Simulation summary

With HSE, we obtain for the (010) surface of intermetallic Nb4W3 (Cm) (8.0 Å thick film) a calculated VBM–CBM gap of 0.00 eV.
Calculations on the manganese zirconium tungsten oxide Mn2ZrWO8 (Cmmm) with PBEsol+DMFT (remark: not the ground state) yield a max. long-lived d moment (PM state) of 3.897 μB and a largest equal-time local magnetic moment of any d shell of 3.976 μB.
Calculations on the neutral Ta vacancy in silver tantalum oxide AgTaO3 (R-3c) (supercell of 40 atoms) with PBE0 yield a calculated width of the largest electronic gap close to E_F of 1.847 eV, a calculated gap between the highest occupied and lowest unoccupied levels of 1.548 eV, a total magnetic moment per cell of 1 μB and a maximum site-projected spin moment of 0.427 μB.
With HSE, we obtain for K substituting for Cs in Cs2CoS2F (P-3m1) (substituted fraction x = 1/8) a calculated width of the largest electronic gap close to E_F of 2.088 eV and a calculated gap between the highest occupied and lowest unoccupied levels of 2.088 eV.
Calculations on Se substituting for Bi in Sc2SbBi (Pbcm) (substituted fraction x = 1/8) with LDA (remark: doubtful: it includes the strain energy of another functional's geometry) yield a ΔE_sub of -1.71 eV.
Calculations on the (11-20) surface of sodium zirconium sulfide NaZrS2 (R-3m) (3.6 Å thick film) with optB88-vdW yield a work function of 3.58 eV.
Calculations on the neutral Cs vacancy in cesium potassium rhodium fluoride Cs2KRhF6 (Fm-3m) (supercell size: 40 atoms, reference: pure elements) with GGA-PBEsol yield an energy of formation of 3.78 eV.
Calculations on the (11-20) surface of gold bismuth telluride AuBi2Te (R-3m) (6.3 Å thick film) with GGA-PBEsol yield a γ_surf of 0.48 J/m².
With PBEsol+DMFT, we obtain for intermetallic VRhNiZn (P4mm) a max. long-lived d moment (PM state) of 0.442 μB, a largest equal-time local magnetic moment of any d shell of 1.935 μB and a quasiparticle mass enhancement factor m*/m_b of 1.399.
With HSE06+D3(BJ), we obtain for a neutral N interstitial in zirconium titanium telluride ZrTiTe4 (P2/m) (supercell size: 48 atoms, reference: pure elements) (remark: doubtful: it includes the strain energy of another functional's geometry) an energy of formation of -0.08 eV.
With MGGAC, we obtain for the (10-10) surface of intermetallic MgLaRu (P-62m) (12.5 Å thick film) a work function of 2.74 eV.
With r²SCAN+D3(BJ)-ATM, we obtain for the neutral C vacancy (site 2 of 2) in Ti5NbC2N4 (P3m1) (supercell size: 48 atoms, reference: pure elements) an energy of formation of 1.40 eV.
With r²SCAN+rVV10, we obtain for a neutral Mo vacancy in SrMoF6 (Fm-3m) (32-atom cell) (remark: doubtful: the run may have ended in a false, metastable or unconverged electronic or spin state) a DOS spin polarization near E_F of 99.98 %, a total magnetic moment per cell of 2 μB and a maximum site-projected spin moment of 0.844 μB.
With r²SCAN, we obtain for the neutral Mg vacancy (site 3 of 3) in intermetallic SrMg6Ga2 (P4/mmm) (supercell size: 36 atoms, reference: pure elements) an energy of formation of 1.34 eV.
Calculations on the barium zinc aluminum germanide BaZn2AlGe (C2) with r²SCAN yield an electronic DOS in a window of about ±0.4 eV centered on the Fermi energy of 0.287 states/eV per atom.
When GeSb4Te7 (amorphous) is measured, the optical gap is 0.5 eV (film, optical transmission). With r²SCAN0, we obtain for hexagonal GeSb4Te7 (P-3m1) a calculated width of the largest electronic gap close to E_F of 0.967 eV and a calculated gap between the highest occupied and lowest unoccupied levels of 0.967 eV.
Measurements on Au (Fm-3m) find a = 4.078 Å (fcc). With GGA-PBEsol, we obtain for Au (Fm-3m) an a of 4.082 Å.
With MACE-MPA-0 (machine-learned potential), we obtain for Ta2Co5NiAl4 (I4/mmm) a VRH shear modulus G of 81.04 GPa, a VRH-averaged elastic modulus E of 212.9 GPa, a highest Gamma-point phonon wavenumber of the calculated cell of 347.7 cm-1, a mixing energy relative to TaCo3Al2 and TaNi3Al2 in the P4/mmm structure of 0.465 meV per atom, a Hill-averaged Poisson ratio of 0.314 and a speed of sound (longitudinal, polycrystalline) of 5.743 km s⁻¹.
Calculations on the calcium ruthenium oxide Ca4RuO6 (R-3c) with v2-sregTM yield a DOS spin polarization near E_F of -92.55 % and a maximum site-projected spin moment of 1.416 μB.
Calculations on the (100) surface of intermetallic Pd2Zn5 (P4/mbm) (4.4 Å thick film) with HSE (remark: doubtful: it includes the strain energy of another functional's geometry) yield a γ_surf of 1.12 J/m².
With mBEEF, we obtain for the (110) surface of intermetallic Sr2Ni3 (Cmce) (4.5 Å thick film) a calculated VBM–CBM gap of 0.00 eV.
With RPA@r²SCAN, we obtain for Hg4PoTe3 (Pm-3m) a heat of formation of 0.00 eV/atom.
Calculations on the (100) surface of LuHOSe (P21/m) (15.2 Å film) with r²SCAN yield a conduction band minimum below the vacuum level of 2.71 eV.
Calculations on the neutral Ca vacancy in calcium lanthanum telluride CaLa3Te4 (Cmmm) (supercell of 32 atoms) with r²SCAN yield an electronic DOS in a window of about ±0.4 eV centered on the Fermi energy of 0.555 states/eV per atom.
Calculations on B substituting for C (site 2 of 3) in Zr8C5N3 (R-3m) (substituted fraction x = 1/10) with SevenNet-l3i5 (machine-learned potential) yield a ΔE_sub of 0.61 eV.
Calculations on the neutral In vacancy (next to 6 In and 8 Pd) in intermetallic IrPd3In4 (P4/mmm) (supercell size: 32 atoms, reference: pure elements) with PET-OMAD-S (machine-learned potential) yield an energy of formation of 1.46 eV.
With BLYP, we obtain for LaNiBi (F-43m) a heat of formation of -0.72 eV/atom.
Calculations on the (110) surface of intermetallic CoPt3Cu2 (Pmm2) (6.5 Å thick film) with r²SCAN yield an electronic DOS in a window of about ±0.2 eV centered on the Fermi energy of 0.728 states/eV per atom, a DOS spin polarization near E_F of -39.59 % and a maximum site-projected spin moment of 2.254 μB.
With HSE, we obtain for In6Al5GeP10Sb2 (Cm) (close dopant pair) an electronic DOS in a window of about ±0.4 eV centered on the Fermi energy of 0.097 states/eV per atom.
Calculations on the (100) surface of ScPdCu (Cmcm) (6.4 Å film) with r²SCAN+D3(BJ)-ATM yield a γ_surf of 1.74 J/m².
Calculations on the zirconium aluminum indium nitride Zr6Al2InN3 (Cmcm) with r²SCAN yield an electronic DOS in a window of about ±0.4 eV centered on the Fermi energy of 0.374 states/eV per atom and a mixing energy relative to Zr2InN and Zr2AlN in the P63/mmc structure of 6.092 meV per atom.
With HISS+SOC, we obtain for the (11-20) surface of tantalum zinc gallium carbide Ta4ZnGaC2 (P-6m2) (4.6 Å thick film) (remark: doubtful) an electronic DOS in a window of about ±0.2 eV centered on the Fermi energy of 0.396 states/eV per atom.